Computed values

amorphous SiO2 with 4.1 OH per nm², reaction [C2H3O2]* + Ru(cymene)(chd) → [C2H3O2]Ru(cymene)* + chd (Ru(cymene)(chd) = (1,3-cyclohexadiene)(p-cymene)ruthenium) at a full inhibitor layer of acetic acid (bound by AcOH + OH* → C2H3O2* + H2O; 3.4 per nm²), less one molecule per cell,, 1.45 nm² cell, gas at 10 Pa by transition-state theory on HSE06-D3(BJ)//r2SCAN+rVV10 (remark: not checked against measurements; from a constrained structure, not a true saddle; one patch of a glass that a learned potential made; the slab has a lower form; the true top may be higher; with estimated vibrations) → log10 of the forward rate constant from the adsorbed state (s⁻¹) at 250 °C -19.8
single gas-phase pair of neutral P and Ni atoms, lowest electronic state found, head-on collision, vs. center-of-mass energy by scalar-relativistic PBE0 (remark: not checked against measurements) → closest-approach distance at 1 eV 1.565 Å, closest-approach distance at 3 eV 1.482 Å, closest-approach distance at 10 eV 1.316 Å, closest-approach distance at 30 eV 1.109 Å, closest-approach distance at 100 eV 0.876 Å, closest-approach distance at 300 eV 0.681 Å
the gas-phase reaction Sn(nPr)Cl3 → SnHCl3 + propene by transition-state theory on ωB97M-V//PBE0-D3(BJ) (remark: not checked against measurements) → log10 k∞ (s⁻¹) at 200 °C -19.1, log10 k∞ (s⁻¹) at 300 °C -13.4, log10 k∞ (s⁻¹) at 400 °C -9.4
CH₂C(O)CC(C)O(ads) → CH₂C(C)O(ads) + CCO(ads) on Mo(110) by optB88-vdW//rev-vdW-DF2 (remark: the same calculation in rev-vdW-DF2 missed its lab check) → activation energy from the adsorbed reactant 0.59 eV
gas-phase dissociative electron attachment e⁻ + ScH(NHMe)2 → Sc(NHMe)2 + H⁻ by ωB97M-V//ωB97X-D3(BJ) (remark: not checked against measurements) → thermodynamic threshold energy at 0 K 2.48 eV
reaction IrO₂(OH)(g) + e⁻ → IrO(OH)⁺(g) + O⁻(g) + e⁻ by CCSD(T)//ωB97X-D3(BJ) (remark: not checked against measurements; some of this molecule's thresholds have a large triples correction) → thermodynamic threshold energy at 0 K 12.88 eV
wurtzite GaN with B on 20.8% of the cation sites, stress-free, one quasi-random Ga38B10N48 cell by LDA (remark: not checked against measurements) → static dielectric tensor component ε11 = ε22 at constant strain (3 ∥ c) 9.92, c-axis static dielectric constant, strain-clamped 13.30
amorphous InGaZnO₄ generated with a cooling rate of 3 K/ps, O atom (bonded to 1 Ga and 2 Zn at 1.85 to 2.07 Å), defect-free quenched configuration #5 by r²SCAN (remark: such values missed their lab check; a learned potential made the glass) → ¹⁷O quadrupolar coupling constant C_Q 4.73 MHz, asymmetry parameter η of the electric field gradient tensor 0.33